Calculated properties

monoclinic Pd<sub>4</sub>InAl (space group P2<sub>1</sub>/m)
functional: r2SCAN+rVV10
formation energy: -0.69 eV per atom

SbO2(OH) (space group P-1)
functional: r2SCAN+D4
formation energy: -1.32 eV per atom

KLaYPt6 (space group P-3m1)
functional: r²SCAN
formation energy: -0.92 eV per atom

cubic Ca<sub>3</sub>B<sub>2</sub>N<sub>4</sub> (space group I2<sub>1</sub>3)
functional: HSE
formation energy: -1.07 eV per atom
experiment: Ca3B2N4 (phase not stated): formation enthalpy -1062.1 kJ/mol, or -1.2231 eV/atom (298 K, oxide melt solution calorimetry)

triclinic Sb<sub>3</sub>AsS<sub>4</sub>Br<sub>3</sub>Cl (space group P1)
functional: r²SCAN
formation energy: -0.49 eV per atom

tetragonal magnesium sulfate (space group I-4)
functional: r²SCAN
formation energy: -2.06 eV per atom
experiment: MgSO4 (phase not stated): formation enthalpy -1278 kJ/mol (298 K)

cubic Fe<sub>12</sub>Co<sub>9</sub>Ge<sub>2</sub>C<sub>6</sub> (space group Fm-3m)
functional: GGA-PBEsol
formation energy: -0.06 eV per atom

trigonal CsNaZr<sub>5</sub>Ni<sub>4</sub>Cu<sub>2</sub>Sn<sub>6</sub> (space group P3m1)
functional: r2SCAN+rVV10
formation energy: -0.56 eV per atom

rhombohedral Ba<sub>2</sub>Mg<sub>4</sub>Cu<sub>6</sub>Si<sub>3</sub> (space group R-3m)
functional: r²SCAN
formation energy: -0.23 eV per atom

rhombohedral Sc<sub>2</sub>Ru<sub>3</sub>Si (space group R-3m)
functional: r²SCAN
formation energy: -0.62 eV per atom

tetragonal Zr<sub>2</sub>Si<sub>2</sub>SbTe (space group P4/nmm)
functional: r²SCAN
formation energy: -0.73 eV per atom

cubic Lu<sub>6</sub>Pd<sub>16</sub>In<sub>7</sub> (space group Fm-3m)
functional: r²SCAN
formation energy: -0.77 eV per atom

monoclinic Sr<sub>5</sub>LaAlHf<sub>3</sub>Ge<sub>2</sub>O<sub>18</sub> (space group C2)
functional: r²SCAN
formation energy: -3.25 eV per atom

Ge10Se17F6 (space group C2)
functional: r2SCAN+rVV10
formation energy: -0.78 eV per atom

rhombohedral Sc<sub>2</sub>SeS (space group R3m)
functional: r²SCAN
formation energy: -1.98 eV per atom

triclinic GaTaF<sub>6</sub> (space group P1)
functional: r²SCAN
formation energy: -3.06 eV per atom

Zr5CN4 (space group R-3m)
functional: DFT-LDA
formation energy: -1.91 eV per atom

monoclinic CuMgZnTe<sub>3</sub> (space group C2/m)
functional: r2SCAN+rVV10
formation energy: -0.48 eV per atom

PbNiO3 (space group R-3)
functional: HSE
formation energy: -1.01 eV per atom

rhombohedral NiMnO<sub>3</sub> (space group R3c)
functional: r2SCAN+U
formation energy: -1.58 eV per atom

monoclinic Hf<sub>2</sub>V<sub>2</sub>Si<sub>3</sub> (space group P2<sub>1</sub>/c)
functional: r²SCAN
formation energy: -0.79 eV per atom

rhombohedral Hf<sub>5</sub>Hg<sub>3</sub>N<sub>3</sub> (space group R3m)
functional: r²SCAN
formation energy: -1.09 eV per atom

hexagonal ruthenium diboride (space group P6<sub>3</sub>/mmc)
functional: r²SCAN
formation energy: -0.26 eV per atom

cubic La<sub>6</sub>Cu<sub>16</sub>Al<sub>7</sub> (space group Fm-3m)
functional: r²SCAN
formation energy: -0.27 eV per atom